Calculated properties

antifluorite lithium oxide | r2SCAN+D3(BJ)-ATM | static ε_r: 7; vs experiment: static permittivity 6 (at 7-15 GHz, before irradiation, microwave cavity perturbation)
A-type yttrium oxide (P3̄m1), ε_biax = +2.4% in the (0001) plane, all other strains zero | DFT (PBEsol) | static ε_r: 25; vs experiment: Y2O3 (Ia-3): static permittivity 15 (gate dielectric)
rhombohedral potassium niobate (R3m), under biaxial strain of -2% in the (0001) plane | DFT (r2SCAN) | static ε_r: 41; vs experiment: unstrained KNbO3 (perovskite, Amm2): static permittivity 700 (298 K)
Li2InAlS4 (I-4) | r2SCAN+D3(BJ) | static ε_r: 7
monoclinic Au₂HgSiS₂Se₂ (C2) | DFT (r2SCAN) | static ε_r: 8
BeCd3Se4 (I-42m) | DFT (PBEsol) (remark: doubtful) | static ε_r: 11
trigonal SrPbTeO₆ (P312), shear strain of +3% between the [0001] and [112̄0] directions | DFT (PBEsol) | static ε_r: 11
monoclinic SrAlSiO₄F (C2/c) | r2SCAN+D3(BJ)-ATM | static ε_r: 9